Computed values

Compound  Space group  System  Functional  Theoretical largest energy gap near the Fermi level [eV]  Theoretical HOMO-LUMO energy gap ΔEHL [eV]  Total magnetic moment per cell [μ_B]  max. atomic spin moment ms [μ_B]
K3TaNb2O9  Pm  N substituting for O (site 3 of 9), 1 in 18  HSE06  1.274  1.274  1  0.691